Calculated properties

## Zr monomer on Ag(100)
transition-state theory on RPBE with r2SCAN+rVV10's prefactor results
remark: the same calculation in r2SCAN+rVV10 missed its lab check on barriers; the prefactor is assumed, and may be tenfold off
rate per path of exchange with a surface atom (25 °C): 4.5e+08 s⁻¹
rate per path of exchange with a surface atom (100 °C): 2.6e+09 s⁻¹
rate per path of exchange with a surface atom (250 °C): 2e+10 s⁻¹
rate per path of exchange with a surface atom (400 °C): 6.2e+10 s⁻¹